Calculated properties

Within r2SCAN, rhombohedral Pt2PdCa (space group R-3m) is found to have a ħω_p of 3.66 eV, a square root of the mean-square Fermi velocity of 4.07 ×10⁵ m/s, a ρλ of 16.9 ×10⁻¹⁶ Ω m², a smallest principal plasma frequency of 1.90 eV, a maximum Drude plasma frequency of 4.28 eV and a product of bulk resistivity and mean free path (ρ0λ) along the optimal axis of 12.6 ×10⁻¹⁶ Ω m².